Calculated properties

[r²SCAN] tetragonal MoGe2, Lu replacing Mo, 1-in-9 replacement: near-Fermi-level density of states (DOS, window half-width ≈ 0.4 eV) = 0.272 states/eV per atom
[rVV10] trigonal ZrHf2SeTe5 in P3m1: near-Fermi-level density of states (DOS, window half-width ≈ 0.4 eV) = 0.292 states/eV per atom
[PBEsol] tetragonal ZnPdNbTi in P4mm, neutral O in an interstitial position, simulation box of 32 atoms: near-Fermi-level density of states (DOS, window half-width ≈ 0.4 eV) = 0.717 states/eV per atom
[LDA] 6H-BaFeO3 in P63/mmc, Ir substituting for Fe (site 1 of 2), 1 in 6: near-Fermi-level density of states (DOS, window half-width ≈ 0.4 eV) = 0.451 states/eV per atom, electron spin polarization in an energy window around E_F = 5.89 %, net μ_spin per cell = 19.13 μ_B, maximum site-projected spin moment = 3.527 μ_B
[LDA (VWN)] trigonal Al3AgTi2 in P3m1: near-Fermi-level density of states (DOS, window half-width ≈ 0.4 eV) = 0.737 states/eV per atom
[WC] monoclinic Zn4Ag4TaSc7 in C2/m, far configuration: near-Fermi-level density of states (DOS, window half-width ≈ 0.4 eV) = 0.914 states/eV per atom
[r²SCAN+D3(BJ)-ATM] ZrPd14In in P4/mmm, neutral In-on-Pd antisite (site 3 of 5), 32-atom cell: near-Fermi-level density of states (DOS, window half-width ≈ 0.4 eV) = 0.834 states/eV per atom
[r²SCAN+D3(BJ)-ATM+SOC] ZrNb5N6 in R32, neutral N vacancy, 48-atom cell: near-Fermi-level density of states (DOS, window half-width ≈ 0.4 eV) = 0.301 states/eV per atom
[HSE06] triclinic SnWTa2S8 in P1, P replacing S (site 4 of 8), 1-in-16 replacement: near-Fermi-level density of states (DOS, window half-width ≈ 0.4 eV) = 0.213 states/eV per atom
[r²SCAN+SOC] cubic Cu4PdSb in F-43m, neutral Pd on the Sb site, simulation box of 24 atoms: near-Fermi-level density of states (DOS, window half-width ≈ 0.4 eV) = 0.397 states/eV per atom
[MGGAC] Al3PAs2 in C2/m: near-Fermi-level density of states (DOS, window half-width ≈ 0.4 eV) = 0.250 states/eV per atom
[r²SCAN] tetragonal RuTaHf2 in P4/mmm, Zr replacing Hf, 1-in-16 replacement: near-Fermi-level density of states (DOS, window half-width ≈ 0.4 eV) = 0.806 states/eV per atom